Computed values

Task: estimate the r2SCAN+rVV10 result for trigonal ThCu2P2(0001) on top of trigonal SnSe2(0001).
Answer: work per unit area to separate the interface into two free surfaces 0.978 J/m2, shortest nearest-neighbor distance across the interface 2.44 Å and interface dipole (ID) -0.964 eV

Q: What does r2SCAN+rVV10 give for rhombohedral BaTiO3(11-20) on top of hexagonal K3P(10-10)?
A: The work per unit area to separate the interface into two free surfaces is 0.467 J/m2, the shortest nearest-neighbor distance across the interface is 2.64 Å and the interface dipole (ID) is 1.50 eV.

Q: What does r2SCAN+rVV10 give for Fd-3m LuIr2(110) on I-43m Pd16S7(110)?
A: The work per unit area to separate the interface into two free surfaces is 3.59 J/m2, the shortest nearest-neighbor distance across the interface is 2.60 Å and the work function difference (LuIr2 minus Pd16S7) is -0.866 eV.

Q: What does r2SCAN+rVV10 give for cubic GaN(100) on top of tetragonal GeO2(100)?
A: The work per unit area to separate the interface into two free surfaces is 3.12 J/m2, the shortest nearest-neighbor distance across the interface is 1.81 Å and the interface dipole (ID) is 0.861 eV.

Task: estimate the r2SCAN+rVV10 result for tetragonal PbF4(001) on top of β-Zr2N2S(0001).
Answer: work per unit area to separate the interface into two free surfaces 0.995 J/m2, shortest nearest-neighbor distance across the interface 1.93 Å and interface dipole (ID) 3.07 eV

Q: What does r2SCAN+rVV10 give for orthorhombic V3B4(001) on top of orthorhombic FeSe2(010), coincidence cell 3 (remark: this method failed a lab check: work of separation)?
A: The work per unit area to separate the interface into two free surfaces is 2.80 J/m2.

Q: What does r2SCAN+rVV10 give for α-Pt2Si(101) on top of cubic LaNi2(110)?
A: The work per unit area to separate the interface into two free surfaces is 3.36 J/m2, the shortest nearest-neighbor distance across the interface is 2.26 Å and the work function difference (Pt2Si minus LaNi2) is 2.12 eV.

Q: What does r2SCAN+rVV10 give for tetragonal WSi2(001) on top of orthorhombic Co2Si(001), coincidence cell 2?
A: The work per unit area to separate the interface into two free surfaces is 4.07 J/m2, the shortest nearest-neighbor distance across the interface is 2.13 Å and the work function difference (WSi2 minus Co2Si) is -0.205 eV.

Q: What does r2SCAN+rVV10 give for C2/m MgV2O6(001) on R-3c FeBO3(10-14)?
A: The work per unit area to separate the interface into two free surfaces is 0.940 J/m2, the shortest nearest-neighbor distance across the interface is 1.97 Å and the interface dipole (ID) is -1.03 eV.

Task: estimate the r2SCAN+rVV10 result for cubic LaPb3(111) on top of hexagonal Zr3Al3C5(0001).
Answer: work per unit area to separate the interface into two free surfaces 1.68 J/m2, shortest nearest-neighbor distance across the interface 2.80 Å and work function difference (LaPb3 minus Zr3Al3C5) 0.905 eV

Task: estimate the r2SCAN+rVV10 result for rhombohedral ZnPdF6(01-12) on top of rhombohedral CdCN2(01-12).
Answer: work per unit area to separate the interface into two free surfaces 0.658 J/m2, shortest nearest-neighbor distance across the interface 2.26 Å and interface dipole (ID) 2.34 eV

Task: estimate the r2SCAN+rVV10 result for L12 VIr3(111) on top of trigonal Ta2C(0001).
Answer: work per unit area to separate the interface into two free surfaces 6.22 J/m2, shortest nearest-neighbor distance across the interface 2.52 Å and work function difference (VIr3 minus Ta2C) 0.435 eV